formula & symmetry & theory & remark & volume [Å³/atom] \\
\hline
PdCrO2 & C2/m & PET-OMat-S (machine-learned potential) & doubtful & 11.9 \\